Calculated properties

crystal, space group, case, method, result
Nb₄Ga₃, P6/mmm, -0.5% uniaxial deformation along [11̄00], DFT (r2SCAN), average DOS within approximately ±0.2 eV of the Fermi level 0.757 states/eV per atom; E_strained − E_unstrained 0.329 meV atom⁻¹; tension-positive uniaxial stress -1.002 GPa
Er₃GaO, Pm3̄m, -, PBEsol+SOC, average DOS within approximately ±0.2 eV of the Fermi level 3.448 states/eV per atom; max. atomic spin moment ms 2.282 μ_B; largest absolute orbital contribution to an atom's magnetic moment 3.488 μ_B
ordered LaPd₂Ga₀.₅Al₁.₅, P4̄m2, "uniaxial strain ∥ [001]: -3.6%, transverse dimensions constant", LDA+SOC, average DOS within approximately ±0.2 eV of the Fermi level 0.584 states/eV per atom; tension-positive uniaxial stress -6.026 GPa
CePt, R3̄m, -, rSCAN, average DOS within approximately ±0.2 eV of the Fermi level 1.390 states/eV per atom; mean Fermi speed 3.865 10⁵ m/s
NbV₄Au₅, P4/mmm, -, DFT (PBEsol), average DOS within approximately ±0.2 eV of the Fermi level 1.152 states/eV per atom
Li₂RhGa, F4̄3m, -, N12, average DOS within approximately ±0.2 eV of the Fermi level 0.335 states/eV per atom; mean Fermi speed 7.709 10⁵ m/s
PdS₂, Pnnm, -, mBEEF, average DOS within approximately ±0.2 eV of the Fermi level 0.484 states/eV per atom
Eu2ZnH6, P-3m1, -, DFT (PBEsol), average DOS within approximately ±0.2 eV of the Fermi level 0.095 states/eV per atom; spin polarization ratio near the Fermi energy 82.90 %; GH 47.75 GPa; Hill-averaged Young's modulus 114.7 GPa; stiffness matrix element C11 132.5 GPa; stiffness matrix element C12 27.45 GPa